Computed values

We ran r²SCAN+rVV10 on the reaction O-H* + RuO4 → O-RuO3(OH)* on amorphous SiO2 after drying, with exposed, strained Si and a free OH coverage of 1.4 per nm² (surface cell area 1.45 nm²) (remark: one patch of a glass that a learned potential made; the slab has a lower form) and found that its Bader charge of the reacting H atom at the transition state is 0.65 e and its Bader charge of the reacting Ru atom at the transition state is 2.44 e. We ran r²SCAN+rVV10 on the reaction SiH3CH3(g) → SiH2CH3* + H* (dissociative adsorption) at two neighbouring atoms of a step's edge (bare Si and bare Si) on 4H-SiC(000-1) with single-bilayer steps and hydrogen passivation everywhere but the reaction site (2.62 nm² supercell) (remark: its electronic state is in doubt) and found that its Bader charge of the reacting H atom at the transition state is -0.69 e. When the reaction O-H* + RuO4 → O-RuO3(OH)* on amorphous Al2O3 with 7.2×10¹⁴ OH/cm² (surface cell area 1.11 nm²) is calculated with r²SCAN+rVV10 (remark: one patch of a glass that a learned potential made; other bonds change too; the slab has a lower form), the Bader charge of the reacting H atom at the transition state is 0.63 e and the Bader charge of the reacting Ru atom at the transition state is 2.43 e. We ran r²SCAN+rVV10 on the reaction O-H* + HfCl4 → O-HfCl3* + HCl (first ligand exchange) on GaN(0001), with OH on three in four of the top Ga atoms and H2O on the rest (1.05 nm² cell) (remark: other bonds change too; the polar slab has an unscreened field) and found that its Bader charge of the reacting H atom at the transition state is 0.49 e, its Bader charge of the reacting Hf atom at the transition state is 2.58 e and its Bader charge of the reacting Cl atom at the transition state is -0.56 e. When the reaction O-H* + AlMe2(OiPr) → O-AlMe(OiPr)* + CH4 (AlMe2(OiPr) = isopropoxodimethylaluminium) on amorphous HfO2 with 6.7×10¹⁴ OH/cm² (surface cell area 1.19 nm²) is calculated with r²SCAN+rVV10 (remark: one patch of a glass that a learned potential made), the Bader charge of the reacting H atom at the transition state is 0.40 e, the Bader charge of the reacting Al atom at the transition state is 2.49 e and the Bader charge of the reacting C atom at the transition state is -0.61 e. When the reaction [C8H17O3P]H* + MoCl5 → [C8H17O3P]MoCl4* + HCl at a full inhibitor layer of octylphosphonic acid (bound by OctPO3H2 + NH2* → PC8H18O3* + NH3; 4.3 per nm²), less one molecule per cell, on non-crystalline Si3N4 with 4.3 surface NH2 and 4.3 surface NH per square nanometer (surface cell area 1.16 nm²) is calculated with r²SCAN+rVV10 (remark: an unconfirmed saddle; one patch of a glass that a learned potential made; the reference layer relaxed to a lower form; the slab has a lower form), the Bader charge of the reacting H atom at the transition state is 0.49 e, the Bader charge of the reacting O atom at the transition state is -1.42 e, the Bader charge of the reacting Mo atom at the transition state is 2.17 e and the Bader charge of the reacting Cl atom at the transition state is -0.42 e. We ran r²SCAN+rVV10 on the reaction [C6H5N]H* + Mo(NMe2)4 → [C6H5N]Mo(NMe2)3* + HNMe2 (Mo(NMe2)4 = tetrakis(dimethylamido)molybdenum) at a full inhibitor layer of aniline (bound by aniline → C6H6N* + ½ H2; 4.5 per nm²), less one molecule per cell, on bare TiN(100) surface (surface cell area 1.78 nm²) and found that its Bader charge of the reacting H atom at the transition state is 0.46 e and its Bader charge of the reacting Mo atom at the transition state is 2.07 e. When the reaction [C6H5N]H* + Hf(NMe2)4 → [C6H5N]Hf(NMe2)3* + HNMe2 (Hf(NMe2)4 = tetrakis(dimethylamido)hafnium) at a full inhibitor layer of aniline (bound by aniline + OH* → C6H6N* + H2O; 2.7 per nm²), less one molecule per cell, on amorphous TiO2 with 4.1 OH per nm² (1.46 nm² cell) is calculated with r²SCAN+rVV10 (remark: one patch of a glass that a learned potential made), the Bader charge of the reacting H atom at the transition state is 0.48 e and the Bader charge of the reacting Hf atom at the transition state is 2.39 e. When the reaction [C6H5N]H* + Hf(NMe2)4 → [C6H5N]Hf(NMe2)3* + HNMe2 (Hf(NMe2)4 = tetrakis(dimethylamido)hafnium) at a full inhibitor layer of aniline (bound by aniline → C6H6N* + ½ H2; 2.0 per nm²) on bare Co(0001) (1.47 nm² cell) is calculated with r²SCAN+rVV10 (remark: an unconfirmed saddle), the Bader charge of the reacting H atom at the transition state is 0.47 e and the Bader charge of the reacting Hf atom at the transition state is 2.44 e. When the reaction O-H* + MoO2Cl2 → O-MoO2Cl* + HCl at a full inhibitor layer of (dimethylamino)trimethylsilane (bound by SiMe3(NMe2) + H* → SiC3H9* + C2H7N; 2.7 per nm²), less one molecule per cell, on amorphous WO3 with 4.1 OH per nm² (a model of tungsten's native oxide) (1.46 nm² cell) is calculated with r²SCAN+rVV10 (remark: one patch of a glass that a learned potential made), the Bader charge of the reacting H atom at the transition state is 0.50 e, the Bader charge of the reacting Mo atom at the transition state is 2.56 e and the Bader charge of the reacting Cl atom at the transition state is -0.54 e. When the reaction PhPO3H2 → C6H6O3P* + H* (by O-H scission; PhPO3H2 = phenylphosphonic acid) on Mo (110), bare (surface cell area 1.12 nm²) is calculated with r²SCAN+rVV10, the Bader charge of the reacting H atom at the transition state is 0.26 e. When the reaction O-H* + MoO2Cl2 → O-MoO2Cl* + HCl at a full inhibitor layer of trimethoxy(propyl)silane (bound by Si(nPr)(OMe)3 + H* → SiC5H13O2* + CH4O; 1.6 per nm²), less one molecule per cell, on amorphous Ta2O5 with 4.7×10¹⁴ OH/cm² (surface cell area 1.27 nm²) is calculated with r²SCAN+rVV10 (remark: an unconfirmed saddle; one patch of a glass that a learned potential made; the slab has a lower form), the Bader charge of the reacting H atom at the transition state is 0.36 e, the Bader charge of the reacting Mo atom at the transition state is 2.60 e and the Bader charge of the reacting Cl atom at the transition state is -0.35 e. When the reaction C11H19O2* + H2O → Hthd + OH* at a full inhibitor layer of 2,2,6,6-tetramethyl-3,5-heptanedione (enol) (bound by Hthd → C11H19O2* + ½ H2; 1.3 per nm²) on bare Cu(111) (1.48 nm² cell) is calculated with r²SCAN+rVV10, the Bader charge of the reacting H atom at the transition state is 0.65 e. When the reaction O-H* + RuO4 → O-RuO3(OH)* on disordered RuO2 layer on Ru(0001), with 3.8 OH per nm² (a model of ruthenium's native oxide) (1.57 nm² cell) is calculated with r²SCAN+rVV10 (remark: one patch of a glass that a learned potential made), the Bader charge of the reacting H atom at the transition state is 0.60 e and the Bader charge of the reacting Ru atom at the transition state is 2.14 e. When the reaction O-H* + MoO2Cl2 → O-MoO2Cl* + HCl (first ligand exchange) on hydroxylated wurtzite ZnO(0001) with 5.6 bridging OH/nm² (1.08 nm² supercell) is calculated with r²SCAN+rVV10 (remark: the polar slab has an unscreened field), the Bader charge of the reacting H atom at the transition state is 0.56 e, the Bader charge of the reacting Mo atom at the transition state is 2.58 e and the Bader charge of the reacting Cl atom at the transition state is -0.69 e. When the reaction O-H* + Mo(NtBu)2(NMe2)2 → O-Mo(NtBu)2(NMe2)* + HNMe2 (Mo(NtBu)2(NMe2)2 = bis(tert-butylimido)bis(dimethylamido)molybdenum) on hydroxylated m-ZrO2(-111) with 4.5 bridging OH/nm² (surface cell area 1.33 nm²) is calculated with r²SCAN+rVV10, the Bader charge of the reacting H atom at the transition state is 0.56 e, the Bader charge of the reacting Mo atom at the transition state is 2.29 e and the Bader charge of the reacting N atom at the transition state is -1.16 e.